First-principles data

r2SCAN+rVV10 gives NaCs₂SbBr₆ (Fm3̄m) a formation energy per atom of -1.50 eV/atom.